Computed values

HSE06 on r²SCAN+rVV10 geometries run on Pbca HfO2 doped with W on 6.25% of cation sites, charge-compensated by vacancies on 3.12% of cation sites, stress-free, one quasi-random Hf29W2O64 cell (remark: not checked against measurements) finished: offset of the highest occupied level from that of the polar Pca2_1 phase, aligned at the anions = -0.17 eV, CBM relative to the polar Pca21 phase's CBM, anion-aligned = 0.00 eV
RPBE//rev-vdW-DF2 run on CrB-type TaB (remark: not checked against measurements) finished: harmonic ΔG of formation at 200 °C = -0.801 eV atom⁻¹, harmonic ΔG of formation at 300 °C = -0.797 eV atom⁻¹, harmonic ΔG of formation at 400 °C = -0.793 eV atom⁻¹
GGA-PBEsol run on rutile TiO2 with 2 Ti replaced by Al and 1 oxygen vacancy in a supercell of 8 formula units, lowest arrangement found, (001) film at -2% biaxial strain, space group Cm (remark: not checked against measurements) finished: wavenumber of the lowest-lying optic mode at the Brillouin-zone centre (23-atom cell, no LO–TO splitting) = 84 cm^-1, maximum optical phonon frequency at Γ (23-atom cell, LO–TO splitting neglected) = 864 cm^-1
r²SCAN-D4//ωB97X-D3(BJ) run on gaseous GaEt, name: ethylgallium (remark: not checked against measurements) finished: adiabatic ionization potential = 7.25 eV
r²SCAN+rVV10 run on wurtzite GaN with Er on 50% of the cation sites, stress-free, one quasi-random Ga24Er24N48 cell (remark: not checked against measurements) finished: static dielectric constant in the c-plane, strain-clamped = 11.86, static dielectric constant along c at fixed strain = 15.61
transition-state theory on optB88-vdW//r²SCAN+rVV10 run on bare Cu(111) slab, reaction Ru(chd)(CO)3 → Ru(chd)(CO)2* + CO* (Ru(chd)(CO)3 = tricarbonyl(1,3-cyclohexadiene)ruthenium), 0.88 nm² cell, gas at 10 Pa (remark: r2SCAN+rVV10 missed its lab check on sticking probabilities; a lower, reacted state exists; the product can fall back, so it assumes a further step that takes 1 s; with estimated vibrations) finished: log10 of net reaction events per site per second at 150 °C, disregarding competing reactions = 1.8, log10 of net reaction events per site per second at 250 °C, disregarding competing reactions = -1.0, log10 of net reaction events per site per second at 350 °C, disregarding competing reactions = -2.9, log10 of net reaction events per site per second at 450 °C, disregarding competing reactions = -4.2
r²SCAN+rVV10 run on a-Al2O3 with a surface OH coverage of 7.2 per nm², reaction [C6H5N]H* + AlMe2(OiPr) → [C6H5N]AlMe(OiPr)* + CH4 (AlMe2(OiPr) = isopropoxodimethylaluminium) at a full inhibitor layer of aniline (bound by aniline + OH* → C6H6N* + H2O; 4.5 per nm²), less one molecule per cell,, 1.11 nm² cell (remark: one patch of a glass that a learned potential made; the slab has a lower form) finished: atoms-in-molecules (AIM) charge of the reacting N atom at the transition state = -1.75 e, atoms-in-molecules (AIM) charge of the reacting H atom at the transition state = 0.34 e, atoms-in-molecules (AIM) charge of the reacting Al atom at the transition state = 2.48 e, atoms-in-molecules (AIM) charge of the reacting C atom at the transition state = -0.61 e
rev-vdW-DF2 run on antiparallel bilayer HfSe2 sliding from AbC AcB to AbC BaC stacking, under a vertical pressure of 4 GPa, sites lettered from the bottom, anions in capitals (remark: not checked against measurements; sensitive to the choice of valence shells) finished: barrier height along the sliding path = 37.09 meV per unit cell, lateral sliding barrier divided by the in-plane cell area = 3.071 meV/Å², maximum shear stress along the interlayer sliding path = 713 MPa
scalar-relativistic PBE0 run on an isolated pair of neutral C and Ru atoms, lowest electronic state found, head-on collision, by centre-of-mass energy (remark: not checked against measurements) finished: minimum approach distance at an energy of 1000 eV = 0.4029 Å, minimum approach distance at an energy of 3000 eV = 0.2598 Å
ωB97X-D3(BJ) run on gas-phase ligand-exchange reaction Ta(CH3)3Cl2 + AlH3 → TaH(CH3)3Cl + AlH2Cl finished: d(Ta–H) of the new bond in the first product = 1.75 Å, Mayer bond order of the first product's new tantalum–hydrogen bond = 0.96, charge on Ta in the first product from Hirshfeld population analysis = 0.65 e, length of the new aluminum–chlorine bond in the second reaction product = 2.10 Å, MBO(Al–Cl) for the new bond in the second product = 1.18, q_Hirshfeld(Al) in product 2 = 0.52 e
DD-r²SCAN run on zircon-type HfSiO4, yttrium incorporated on the hafnium sublattice (YHf), in its lowest form at each charge (remark: not checked against measurements) finished: relaxation volume ΔV_rel of the 0 charge state = 9.9 Å3
a mean-field microkinetic model on rev-vdW-DF2 (worse than guessing on published processes) run on thermal atomic layer deposition of rhodium from Rh(cod)Cp and NH3 on the Rh(111) surface, doses: 10 Pa for 2 s then 100 Pa for 10 s, with 5 s purges, cod: 1,5-cyclooctadiene (remark: this model missed its lab check; the model has no sink for the precursor's carbon, so any that stays limits growth; no sign that the precursor is stable; rests on which adsorbates are assumed to crowd each other; the precursor may go on decomposing, so the real window may end far lower; the film may be impure) finished: ALD process window, max. temperature (50–400 °C scanned) = 400 °C
HSE06 (relaxed in HSE06) run on oxygen interstitial defect in a-In-Zn-O, In/Zn = 2/1, at a site where it rests at charge 0 as a peroxide ion, with O bonded to Zn at 1.96 Å, In at 2.20 Å, In at 2.56 Å, and O bonded to Zn at 2.03 Å, In at 2.23 Å (remark: a learned potential made the glass; not checked against measurements, and a related check on crystals missed; the RPA puts such levels lower in energy; one site in one model; the glass itself moved as HSE06 relaxed it) finished: trap depth Ec − Et (0/2-) = 0.43 eV
rev-vdW-DF2 run on SiN adsorption on Si-terminated MnP-type RhSi(011), axes ordered b < a < c (remark: this method missed its lab check) finished: formation energy relative to NH3(g), SiH4(g) and H2(g) = 0.15 eV
transition-state theory on r²SCAN+rVV10 run on clean TiN(100), reaction [C4H12NSi]* + Zr(NMe2)4 → NMe2* + [C4H12NSi]Zr(NMe2)3* (Zr(NMe2)4 = tetrakis(dimethylamido)zirconium) at a full inhibitor layer of bis(dimethylamino)dimethylsilane (bound by SiMe2(NMe2)2 → SiC4H12N* + C2H6N*; 1.1 per nm²), 1.78 nm² cell, gas at 10 Pa (remark: not checked against measurements; a higher saddle may lie on the way; from a constrained structure, not a true saddle; with estimated vibrations) finished: Arrhenius activation energy of the reaction from the adsorbed state at 250 °C = 2.73 eV, log10 of the frequency factor for reaction of the adsorbed molecule in s⁻¹ at 250 °C = 7.4, lg(k/s⁻¹) for the reaction starting from the adsorbed state, 250 °C = -18.8, log10 of the forward rate per site in s⁻¹ at 250 °C, ignoring the reverse reaction = -26.4
r²SCAN run on CuAu-I ordered In0.5Ga0.5As, iridium incorporated on the gallium sublattice (IrGa), net spin 1 μB at charge +1 and 2 μB at charge 0 (remark: the spin is unsure; one charge would lose its carrier to a band; such values missed their lab check) finished: free-to-bound emission linewidth at 0 K (hole capture in charge state 0) = 0.09 eV